DFT results

## K$_2$NaGaO$_3$ [Cmme, orthorhombic]
r2SCAN meta-GGA results
r2SCAN band gap before spin-orbit correction: 3.35 eV

## FrRb$_3$Au$_4$ [R$\bar{3}$m, rhombohedral]
r2SCAN meta-GGA results
r2SCAN band gap before spin-orbit correction: 0.74 eV